DFT results

When hydrogen interstitial in low-density a-InGaZnO4 with a density of 5.24 g cm⁻³ (N = 168 atoms, sample 6, EF − E_CBM = 0, with respect to ½H2) is calculated with HISS (remark: a learned potential made the glass; not checked against measurements; corrected for the glass's own relaxation), the E_form (q = +1, most stable site) is -0.47 eV.